Calculated properties

## TaSi2 [P3212], Sr substituting for Ta, 1 in 9
DFT (PBEsol) results
average DOS within approximately ±0.4 eV of the Fermi level: 0.281 states/eV per atom